DFT results

## Hf3Ge2Nb2N4 (P-6m2)
r2SCAN results
D_calc: 10.49 g/cm^3
E_coh per atom: 6.61 eV atom⁻¹
DOS(E_F): 0.399 per eV per atom

## Li8TaO6 (P-1), (001) surface
RPBE results
E_ad of C using RPBE: 5.00 eV

## ScSbO4 (P21/c)
r²SCAN+rVV10 results
electron effective mass for density of states calculations: 0.49 mₑ
density of states effective mass of holes m_dh: 1.87 mₑ
minimum interband spacing to the next-higher band over near-edge electron states: 0.91 eV
minimum directional electron effective mass: 0.43 mₑ
heaviest principal electron mass: 0.61 mₑ
energy of the lowest opposite-spin conduction state above the conduction band minimum: 0.00 eV

## Al3CrO6 (P21/m)
r²SCAN+U results
largest local moment: 2.41 μB
saturation magnetization: 0.00 T
energy by which FM order is favored over the best competing order: -10 meV per magnetic atom

## monoclinic Zr₂GeO₆ (#15), ion: O, by: vacancy, directions: 1
a learned potential (on structures that it relaxed and DFT didn't) results
diffusion barrier of oxygen vacancies along the easiest route, computed with a machine-learning force field (MLFF): 1.67 eV

## cubic Li₂Ni₆O₇ (#225)
r2SCAN results
largest local moment: 1.38 μB
saturation magnetization: 0.00 T
absolute value of the spin polarization at E_F: 0.00 %
energy by which FM order is favored over the best competing order: -66 meV per magnetic atom

## GdO (P3m1)
r²SCAN+rVV10 results
mean sound velocity (Debye average): 2.42 km s⁻¹
highest acoustic velocity v_max over all propagation directions: 4.54 km s⁻¹
minimum acoustic velocity v_min over all propagation directions: 1.88 km s⁻¹
Z_ac (polycrystalline): 35.4 MRayl
Cahill minimum thermal conductivity κ_min at room temperature: 0.67 W/mK

## monoclinic rhodium vanadate (#4)
r²SCAN+U results
D_calc: 5.95 g/cm^3
formation energy ΔE_cp relative to the most competing phases: -22 meV/atom

## triclinic SnMoO₄F₂ (#2)
G₀W₀@r²SCAN results
calculated G₀W₀ quasiparticle band gap: 4.98 eV

## cubic CoPtHg₈ (#221)
r2SCAN results
average volume per atom: 23.9 A^3/atom

## orthorhombic HfTiNb₂C₄(021) slab (#65)
RPA, on RPBE's structures results
ΔE_ads of CO at the RPA level: -0.50 eV

## monoclinic PrPd₃Be₂ (#12)
r2SCAN results
B_0: 119 GPa